Mg at the Σ13 (431)[-111] STGB in bcc Mo (one solute atom per 1.01 nm²) was studied in DFT-r2SCAN (remark: not checked against measurements), where its E_seg^FS (substitutional site in bulk Mo → most stable site on either fracture surface, negative = bound) equals -1.80 eV.